Calculated properties

| Crystal | Space group | Case | Method | Remark | Surface energy [J/m²] |
|---|---|---|---|---|---|
| Ge2 Nb1 Ni1 | P4/nmm | (100) slab, 11.0 Å thick film | GGA-PBEsol | - | 2.05 |
| Ru2 V3 | P4/mmm | (110) slab, 4.2 Å thick film | r²SCAN | - | 2.69 |
| As1 Mg1 Pt1 | F-43m | (110) slab, 8.6 Å thick film | GGA-PBEsol | - | 0.96 |
| TaV5C6 | C2/m | (010) surface, 8.9 Å film | HSEsol | doubtful: it includes the strain energy of another functional's geometry | 3.35 |
| rammelsbergite (NiAs2) | Pnnm | (100) slab, 4.7 Å thick film | r²SCAN | - | 1.45 |
| Al8 W3 | C2/m | (100) slab, 8.9 Å thick film | r²SCAN | - | 2.49 |
| Al3As2Sb | Pmn21 | (010) surface, 12.4 Å film | sX-LDA | doubtful: it includes the strain energy of another functional's geometry | 0.78 |
| KZrTe2 | R3m | (11-20) surface, 6.1 Å film | HSE | doubtful: it includes the strain energy of another functional's geometry | 0.25 |
| Ba2 Ge1 O2 Te2 | P21/m | (110) slab, 9.3 Å thick film | HSE12s | doubtful: it includes the strain energy of another functional's geometry | 0.42 |
| C1 Ge1 Si2 | C2/m | (010) slab, 8.8 Å thick film | GGA-PBEsol | - | 1.00 |
| B1 In1 N1 P1 | Cm | (010) slab, 6.0 Å thick film | GGA-PBEsol | doubtful: the cells may differ in a second way, such as a distortion that only some of them made, so their differences needn't come from the stated change | 0.10 |
| okayamalite (Ca2B2SiO7) | - | (100) slab, 10.6 Å thick film | MACE-MPA-0 (machine-learned potential) | - | 0.92 |
| Cu1 Ge2 Hf2 | C2/m | (010) slab, 3.8 Å thick film | HSE | doubtful: it includes the strain energy of another functional's geometry | 1.83 |
| C1 S2 Se3 Y6 | C2/m | (010) slab, 11.6 Å thick film | optB86b-vdW | doubtful: it includes the strain energy of another functional's geometry | 1.14 |
| As1 Ba1 F1 Mg1 | P4/nmm | (100) slab, 8.7 Å thick film | N12-SX | doubtful: it includes the strain energy of another functional's geometry | 0.78 |
| Cs3 Cu1 Rb2 Sb2 | R-3m | (11-20) slab, 12.5 Å thick film | r2SCAN+D3(BJ)-ATM+SOC | - | 0.34 |
| As1 Au1 La1 | P3m1 | (11-20) slab, 11.0 Å thick film | MS-PBEl | doubtful: it includes the strain energy of another functional's geometry | 0.81 |
| Ag1 In4 | I4/m | (001) slab, 4.9 Å thick film | HSE | doubtful: it includes the strain energy of another functional's geometry | 0.43 |
| Mg2 Si1 Sn1 Sr1 | I4mm | (100) slab, 9.2 Å thick film | DFT-LDA | - | 1.02 |
| Mg1 Ni1 Sn2 | Cmmm | (100) slab, 9.2 Å thick film | HSE | doubtful: it includes the strain energy of another functional's geometry | 0.83 |
| Ba2GeBi2 | C2/m | (010) surface, 6.9 Å film | r²SCAN | - | 0.52 |
| O12 V6 W1 | R-3 | (11-20) slab, 8.9 Å thick film | r²SCAN | - | 1.00 |
| MoGeO4 | I41md | (110) surface, 6.8 Å film | MS1 | doubtful: it includes the strain energy of another functional's geometry | 1.06 |
| H1 La2 Li1 O3 | Immm | (010) slab, 7.5 Å thick film | GGA-PBEsol | - | 0.97 |
| F2 Fe1 | C2/m | (110) slab, 3.7 Å thick film | HSE | not the ground state; doubtful: it includes the strain energy of another functional's geometry | 0.60 |
| Ag1 Al1 Cu1 | P21/m | (100) slab, 8.2 Å thick film | MACE-MPA-0 (machine-learned potential) | - | 1.06 |
| Na3ScF6 | P21/c | (001) surface, 8.1 Å film | HSE | - | 0.39 |
| Ba1 Ge3 Rh1 | I4mm | (100) slab, 11.3 Å thick film | GGA-PBEsol | - | 0.92 |
| NbMo | Fd-3m | (311) surface, 7.7 Å film | HISS | doubtful: it includes the strain energy of another functional's geometry | 3.31 |
| Ta9Nb2 | C2/m | (110) surface, 8.9 Å film | r²SCAN | - | 2.72 |
| F2 O1 Sb2 Sr2 Zr2 | I4/mmm | (100) slab, 8.6 Å thick film | GGA-PBEsol | - | 1.03 |
| In2GeSTe2 | P3m1 | (11-20) surface, 8.3 Å film | HSE | doubtful: it includes the strain energy of another functional's geometry | 0.03 |